cubic gallium phosphide (GaP) (F-43m), Ga primary knock-on atom (PKA), 4 P nearest neighbours, 144-atom supercell at 0 K, initial velocity ~3° from [100] and 53° from the vector to one of those neighbours, aimed to miss the P atom 4.2 Å ahead by 1.8 Å by r2SCAN molecular dynamics => peak kinetic energy of the most energetic secondary recoil for a primary recoil of 6.91 eV 0.9 eV, peak kinetic energy of the most energetic secondary recoil for a primary recoil of 8.29 eV 0.8 eV, peak kinetic energy of the most energetic secondary recoil for a primary recoil of 9.95 eV 0.8 eV, peak kinetic energy of the most energetic secondary recoil for a primary recoil of 11.9 eV 0.9 eV, peak kinetic energy of the most energetic secondary recoil for a primary recoil of 14.3 eV 1.0 eV, peak kinetic energy of the most energetic secondary recoil for a primary recoil of 17.2 eV 2.4 eV
ordered In0.5Ga0.5As, Ga primary knock-on atom (PKA), CuAu-ordered zinc-blende lattice, recoiling atom coordinated by 4 As, 144-atom supercell at 0 K, launched roughly 3° away from [100] (51° from the nearest bonded neighbour), 1.9 Å impact parameter on the As atom 4.5 Å ahead by r2SCAN molecular dynamics => peak kinetic energy of the most energetic secondary recoil for a primary recoil of 6.91 eV 0.7 eV, peak kinetic energy of the most energetic secondary recoil for a primary recoil of 8.29 eV 1.1 eV, peak kinetic energy of the most energetic secondary recoil for a primary recoil of 9.95 eV 0.8 eV, peak kinetic energy of the most energetic secondary recoil for a primary recoil of 11.9 eV 0.8 eV, peak kinetic energy of the most energetic secondary recoil for a primary recoil of 14.3 eV 1.8 eV, peak kinetic energy of the most energetic secondary recoil for a primary recoil of 15.7 eV 2.8 eV
disilicon dinitride oxide (Si2N2O), O primary knock-on atom (PKA), sinoite structure, c < b < a, PKA bonded to 2 Si, 200-atom supercell, 0 K, recoil along [-0.39 1 -0.21], 48° from the direction to a bonded neighbor, impact parameter 0.6 Å with the N atom 2.6 Å ahead by r2SCAN molecular dynamics => peak kinetic energy of the most energetic secondary recoil for a primary recoil of 11.9 eV 1.0 eV, peak kinetic energy of the most energetic secondary recoil for a primary recoil of 14.3 eV 1.4 eV, peak kinetic energy of the most energetic secondary recoil for a primary recoil of 17.2 eV 2.9 eV, peak kinetic energy of the most energetic secondary recoil for a primary recoil of 20.6 eV 1.9 eV, peak kinetic energy of the most energetic secondary recoil for a primary recoil of 22.6 eV 2.1 eV, peak kinetic energy of the most energetic secondary recoil for a primary recoil of 24.8 eV 2.3 eV
antimony telluride (Sb2Te3), Te primary knock-on atom (PKA), tetradymite structure, PKA bonded to 3 Sb, 140-atom supercell at 0 K, r2SCAN+rVV10 lattice constants, recoil direction [0.68 -1 0.32 0.05], 28° off the nearest bond direction, impact parameter 1.2 Å to the Te atom 4.1 Å ahead by r2SCAN molecular dynamics => peak kinetic energy of the most energetic secondary recoil for a primary recoil of 6.91 eV 2.4 eV, peak kinetic energy of the most energetic secondary recoil for a primary recoil of 9.95 eV 3.6 eV, peak kinetic energy of the most energetic secondary recoil for a primary recoil of 11.9 eV 4.3 eV, peak kinetic energy of the most energetic secondary recoil for a primary recoil of 14.3 eV 5.1 eV, peak kinetic energy of the most energetic secondary recoil for a primary recoil of 17.2 eV 6.1 eV, peak kinetic energy of the most energetic secondary recoil for a primary recoil of 18.8 eV 6.7 eV
AlAs (F-43m), recoiling Al atom, bonded to 4 As, 144-atom cell at 0 K, kicked along [-1 0.15 0.55], 46° from pointing at a bonded neighbour, on a line that passes 1.1 Å from the As atom 4.6 Å ahead by r2SCAN molecular dynamics => peak kinetic energy of the most energetic secondary recoil for a primary recoil of 6.91 eV 1.5 eV, peak kinetic energy of the most energetic secondary recoil for a primary recoil of 8.29 eV 1.3 eV, peak kinetic energy of the most energetic secondary recoil for a primary recoil of 9.95 eV 1.1 eV, peak kinetic energy of the most energetic secondary recoil for a primary recoil of 11.9 eV 1.0 eV, peak kinetic energy of the most energetic secondary recoil for a primary recoil of 14.3 eV 1.5 eV, peak kinetic energy of the most energetic secondary recoil for a primary recoil of 17.2 eV 2.8 eV
Si3N4, recoiling Si atom, β-Si3N4 structure, bonded to 4 N, 182-atom cell at 0 K, kicked along [-0.54 0.06 0.49 -1], 34° from pointing at a bonded neighbour, on a line that passes 0.3 Å from the Si atom 3.0 Å ahead by r2SCAN molecular dynamics => peak kinetic energy of the most energetic secondary recoil for a primary recoil of 42.8 eV 8.3 eV, peak kinetic energy of the most energetic secondary recoil for a primary recoil of 51.4 eV 9.3 eV, peak kinetic energy of the most energetic secondary recoil for a primary recoil of 56.3 eV 9.9 eV, peak kinetic energy of the most energetic secondary recoil for a primary recoil of 61.6 eV 11.1 eV, peak kinetic energy of the most energetic secondary recoil for a primary recoil of 67.5 eV 12.8 eV, peak kinetic energy of the most energetic secondary recoil for a primary recoil of 74 eV 14.8 eV
hexagonal gallium nitride (GaN) (P63mc), N primary knock-on atom (PKA), wurtzite, coordinated by 4 Ga, 192-atom supercell at 0 K, recoil direction about 3° from [000-1] and 3° from the direction to a bonded neighbor, impact parameter 0.1 Å with the Ga atom 1.9 Å ahead by r2SCAN molecular dynamics => peak kinetic energy of the most energetic secondary recoil for a primary recoil of 35.7 eV 15.6 eV, peak kinetic energy of the most energetic secondary recoil for a primary recoil of 42.8 eV 19.2 eV, peak kinetic energy of the most energetic secondary recoil for a primary recoil of 51.4 eV 23.6 eV, peak kinetic energy of the most energetic secondary recoil for a primary recoil of 61.6 eV 29.0 eV